DFT results

- an extra W atom in organosilicate glass (SiCOH) with two methyl groups to three Si, charge +2, mean over cells' lowest sites: r2SCAN (remark: this method missed its lab check; the glass is a bond-switching model) nearest-neighbour distance from W 1.67 Å
- an extra W atom in hydrogenated amorphous silicon carbonitride (SiCN:H) with 21% H, charge +1, mean over cells' lowest sites: r2SCAN (remark: this method missed its lab check; the glass is a bond-switching model; the guest binds to a flaw of the glass in some cells) nearest-neighbour distance from W 1.71 Å